Computed values

formula & space group & functional & remark & energy of mixing from Ca2HgO3 and Ca2MnO3 in the Immm structure [meV/atom] \\
\hline
Ca₄MnHgO₆ & C2/m & HSE06 & doubtful: the cell and its end members may not have kept one structure & -5.216 \\